First-principles data

DFT (LDA) gives polar orthorhombic (Pca21) Hf0.5Zr0.5O2 with Y on 6.25% of the cation sites and compensating vacancies on 1.56% of the O sites (clamped to the polar phase's (111) plane at 0% biaxial strain, in its own lowest orientation, one quasi-random Hf15Zr15Y2O63 cell) (remark: not checked against measurements) a shortest edge length of the pseudo-cubic unit cell of 5.015 Å, an intermediate axis length of the pseudocubic unit cell of 5.049 Å and a longest pseudocubic lattice constant of 5.201 Å. DFT (r2SCAN) gives polar orthorhombic (Pca21) ZrO2 with Y on 6.25% of the cation sites and compensating vacancies on 1.56% of the O sites (clamped to the polar phase's (111) plane at -1% biaxial strain, in its own lowest orientation, one quasi-random Zr30Y2O63 cell) (remark: not checked against measurements) a shortest edge length of the pseudo-cubic unit cell of 5.081 Å, an intermediate axis length of the pseudocubic unit cell of 5.109 Å and a longest pseudocubic lattice constant of 5.269 Å. DFT (LDA) gives Ti-substituted HfO2 (monoclinic, P21/c) with a Ti cation fraction of 6.25% (clamped to the polar phase's (111) plane at -2% biaxial strain, in its own lowest orientation, one quasi-random Hf30Ti2O64 cell) (remark: not checked against measurements; the monoclinic phase is strongly distorted) a shortest edge length of the pseudo-cubic unit cell of 4.963 Å, an intermediate axis length of the pseudocubic unit cell of 5.082 Å and a longest pseudocubic lattice constant of 5.281 Å. DFT (r2SCAN) predicts that La-doped m-HfO2 (P21/c), 12.5 cat% La, with 3.12% compensating O vacancies (clamped to the polar phase's (001) plane at -2% biaxial strain, in its own lowest orientation, one quasi-random Hf28La4O62 cell) (remark: not checked against measurements) has a shortest edge length of the pseudo-cubic unit cell of 5.005 Å, an intermediate axis length of the pseudocubic unit cell of 5.184 Å and a longest pseudocubic lattice constant of 5.445 Å. DFT (LDA) predicts that antipolar orthorhombic (Pbca) ZrO2 with Mg on 3.12% of the cation sites and compensating vacancies on 1.56% of the O sites (clamped to the polar phase's (111) plane at +2% biaxial strain, in its own lowest orientation, one quasi-random Zr31MgO63 cell) (remark: not checked against measurements) has a shortest edge length of the pseudo-cubic unit cell of 5.041 Å, an intermediate axis length of the pseudocubic unit cell of 5.074 Å and a longest pseudocubic lattice constant of 5.254 Å. r2SCAN+rVV10 predicts that tetragonal (P42/nmc) ZrO2 with La on 6.25% of the cation sites and Ta on 6.25% of the cation sites (clamped to the polar phase's (001) plane at -2% biaxial strain, in its own lowest orientation, one quasi-random Zr28La2Ta2O64 cell) (remark: not checked against measurements) has a shortest edge length of the pseudo-cubic unit cell of 4.995 Å, an intermediate axis length of the pseudocubic unit cell of 5.185 Å and a longest pseudocubic lattice constant of 5.240 Å. DFT (r2SCAN) gives La-doped m-Hf0.5Zr0.5O2 (P21/c), 12.5 cat% La, with 3.12% compensating O vacancies (clamped to the polar phase's (111) plane at +2% biaxial strain, in its own lowest orientation, one quasi-random Hf14Zr14La4O62 cell) (remark: not checked against measurements) a shortest edge length of the pseudo-cubic unit cell of 5.073 Å, an intermediate axis length of the pseudocubic unit cell of 5.222 Å and a longest pseudocubic lattice constant of 5.370 Å. DFT (r2SCAN) predicts that Si-doped antipolar orthorhombic Pbca HfO2 with 6.25% of the cation sites occupied by Si (clamped to the polar phase's (111) plane at +2% biaxial strain, in its own lowest orientation, one quasi-random Hf30Si2O64 cell) (remark: not checked against measurements) has a shortest edge length of the pseudo-cubic unit cell of 5.052 Å, an intermediate axis length of the pseudocubic unit cell of 5.091 Å and a longest pseudocubic lattice constant of 5.252 Å. DFT-PBEsol predicts that vacancy-compensated Be-doped ZrO2 in the antipolar Pbca structure, 6.25% Be on cation sites, 3.12% V_O on O sites (stress-free, one quasi-random Zr30Be2O62 cell) (remark: not checked against measurements) has a shortest edge length of the pseudo-cubic unit cell of 5.040 Å, an intermediate axis length of the pseudocubic unit cell of 5.091 Å and a longest pseudocubic lattice constant of 5.216 Å. DFT-PBEsol predicts that tetragonal (P42/nmc) HfO2 with Sc on 6.25% of the cation sites and compensating vacancies on 1.56% of the O sites (clamped to the polar phase's (111) plane at -2% biaxial strain, in its own lowest orientation, one quasi-random Hf30Sc2O63 cell) (remark: not checked against measurements; the tetragonal cell is distorted, and is tetragonal only on average) has a shortest edge length of the pseudo-cubic unit cell of 5.059 Å, an intermediate axis length of the pseudocubic unit cell of 5.063 Å and a longest pseudocubic lattice constant of 5.180 Å. DFT (LDA) predicts that m-ZrO2 (space group P21/c) with substitutional Gd at 3.12% and Sc at 3.12% of cation sites plus charge-compensating vacancies at 1.56% of O sites (stress-free, one quasi-random Zr30GdScO63 cell) (remark: not checked against measurements) has a shortest edge length of the pseudo-cubic unit cell of 5.101 Å, an intermediate axis length of the pseudocubic unit cell of 5.187 Å and a longest pseudocubic lattice constant of 5.241 Å. r2SCAN+rVV10 predicts that tetragonal (P42/nmc) Hf0.5Zr0.5O2 with Ce on 18.8% of the cation sites (stress-free, one quasi-random Hf13Zr13Ce6O64 cell) (remark: the tetragonal cell is distorted, and is tetragonal only on average) has a shortest edge length of the pseudo-cubic unit cell of 5.157 Å, an intermediate axis length of the pseudocubic unit cell of 5.158 Å and a longest pseudocubic lattice constant of 5.225 Å. DFT (LDA) gives tetragonal (P42/nmc) HfO2 with Fe on 18.8% of the cation sites and compensating vacancies on 4.69% of the O sites (stress-free, one quasi-random Hf26Fe6O61 cell) (remark: not checked against measurements; the tetragonal cell is distorted, and is tetragonal only on average) a shortest edge length of the pseudo-cubic unit cell of 4.983 Å, an intermediate axis length of the pseudocubic unit cell of 5.011 Å and a longest pseudocubic lattice constant of 5.065 Å. DFT (r2SCAN) predicts that Cd-doped m-Hf0.5Zr0.5O2 (P21/c), 6.25 cat% Cd, with 3.12% compensating O vacancies (stress-free, one quasi-random Hf15Zr15Cd2O62 cell) (remark: not checked against measurements) has a shortest edge length of the pseudo-cubic unit cell of 5.144 Å, an intermediate axis length of the pseudocubic unit cell of 5.214 Å and a longest pseudocubic lattice constant of 5.323 Å. r2SCAN+rVV10 predicts that Hf0.5Zr0.5O2 in the monoclinic P21/c phase, Ga substituting on 3.12% of cation sites and F on 1.56% of anion sites (stress-free, one quasi-random Zr16Hf15GaO63F cell) (remark: not checked against measurements) has a shortest edge length of the pseudo-cubic unit cell of 5.110 Å, an intermediate axis length of the pseudocubic unit cell of 5.193 Å and a longest pseudocubic lattice constant of 5.289 Å. hybrid DFT (HSE06) predicts that Sn-doped monoclinic ZrO2 (P21/c) with 3.12% of cation sites doped and uncompensated O vacancies on 3.12% of O sites (stress-free, one quasi-random Zr31SnO62 cell) (remark: not checked against measurements) has a shortest edge length of the pseudo-cubic unit cell of 5.147 Å, an intermediate axis length of the pseudocubic unit cell of 5.181 Å and a longest pseudocubic lattice constant of 5.337 Å.